DFT results

At the HSE06 level, orthorhombic Mg3WN4 (space group Fmm2) shows a calculated min. direct gap of 2.57 eV, a ρ of 6.27 g/cm³ and a ΔE vs. competing phases of 145 meV per atom.

According to r²SCANh, monoclinic mercury tungstate (HgWO4) (space group C2/c) has a calculated bandgap of 3.5 eV.

According to r²SCAN+U, triclinic LiMn2O2(AsO4) (space group P-1) has a calculated energy gap Eg of the framework with all Li atoms removed of 1.59 eV.

At the r²SCAN level, tetragonal ScNbNiC3 (space group P4/nmm) shows an atomic volume of 10 A^3/atom.

According to r²SCAN+D4, orthorhombic nitric oxide (NO) (space group Cmcm) has a net spin moment of 0.0 Bohr magnetons per atom.

According to r²SCAN, orthorhombic KBa2Nb3O10 (space group Amm2) has a calculated min. direct gap of 2.44 eV.

According to r²SCAN, triclinic Li3Fe3Sb2O12 (space group P1) has an atomic volume of 10 A^3/atom.

According to PBE, hexagonal Ba3LaTe5 (space group P63/mcm) has a calculated bandgap of 0.0 eV.

According to PBE, monoclinic copper germanium sulfide has an E_f of -0.3 eV per atom. Experiment gives it a formation enthalpy of -226 kJ/mol (298 K, EMF).

At the r²SCAN level, tetragonal Hf4MoAs3 (space group I4/mcm) shows a net spin moment of 0.0 Bohr magnetons per atom.

According to the RPA on formation and cohesion (on PBEsol's orbitals), monoclinic Nb2P5 (space group P21/m) has a RPA formation energy of -0.63 eV per atom.

According to r²SCAN+rVV10, tetragonal BaCaAs (space group I4/mmm) has an E_f of -1.2 eV per atom.

At the r²SCAN+rVV10 level, monoclinic zirconium tritelluride (ZrTe3) (space group P21/m) shows a calculated bandgap of 0.0 eV. Measurements on it find a band gap of 0 eV (monoclinic, a metal, no gap).

According to r²SCAN, rhombohedral NaMoN2 (space group R3m) has an atomic volume of 11 A^3/atom.

At the r²SCAN+U level, cubic CsMn2F6 (space group Fd-3m) shows a highest magnetic moment on any atom of 3.87 Bohr magnetons, a saturation magnetisation μ_0M_s of 0.71 T and a magnitude of the spin polarisation of the Fermi-level density of states of 100 %.

According to r²SCAN, with faces that PET-OMat relaxed and DFT didn't, tetragonal BaRhSbF (space group P4/nmm) (face: (0 0 1)) has a formation energy of a 5 nm nanoparticle (slabs relaxed with an MLIP only) of -1.990 eV per atom.

At the HSE06 level, BaAg2Hg2S4 (space group P4/nbm) shows a calculated min. direct gap of 2.33 eV.

According to r²SCAN, tetragonal Cs2MnSnTe4 (space group I-42m) has a net spin moment of 0.0 Bohr magnetons per atom.

According to r²SCAN, trigonal Gd2CH2 (space group P-3m1) has a shear modulus G of 62 GPa and an elastic modulus (E) of 151 GPa.

At the r²SCAN+D4 level, ZrCl3 (space group P21/m) shows a net spin moment of 0.0 Bohr magnetons per atom.

At the r²SCAN level, tetragonal CsMn4AsN2 (space group P4/mmm) shows an E_f of -0.4 eV per atom.

According to r²SCAN, hexagonal Lu3PtAu2In3 (space group P-62m) has an atomic volume of 21 A^3/atom.

According to r²SCAN, tetragonal Mn4CSe2 (space group I4122) has a ρ of 5.06 g/cm³, a ΔE vs. competing phases of 370 meV per atom and a cohesive energy per atom of 3.86 eV per atom.

At the r²SCAN+U level, orthorhombic iron(II) fluoride (FeF2) (space group Pbca) shows an E_f of -2.5 eV per atom. In experiments on FeF2 (P42/mnm), the formation enthalpy is -711.3 kJ/mol (298 K).